DFT results

A Cu-on-Y substitution in orthorhombic yttrium fluoride (No. 62) was studied in DD-RSH-CAM (remark: this charge state isn't settled), where its shortest Cu–F separation, defect charge +4 equals 1.83 Å, its off-center displacement of Cu (charge state +4) equals 0.87 Å, its shortest Cu–F separation, defect charge +1 equals 1.80 Å, its off-center displacement of Cu (charge state +1) equals 0.65 Å, its shortest Cu–F separation, defect charge 0 equals 1.81 Å and its off-center displacement of Cu (charge state 0) equals 0.63 Å.